1. Ta→Ir substitution (Ta in place of Ir) at the Σ3 (112)[1-10] symmetric tilt GB in CsCl-structure IrAl, one solute atom per 0.88 nm²: r2SCAN (remark: not checked against measurements) segregation energy from a substitutional site in bulk IrAl (negative if bound) (most stable site) -1.06 eV
2. Ir-site Cu at the commensurate IrAl(110)/TaN(0001) heterointerface, with TaN in the WC structure type and Ta-terminated, one solute atom per 1.14 nm², matched at 9:16 surface cells, rotated by 5.9°, TaN strained by -0.4% and -4.2%: RPBE (remark: not checked against measurements; an idealized interface, with no sites tried inside the TaN) segregation energy from a substitutional site in bulk IrAl (negative if bound) (most stable site) 0.04 eV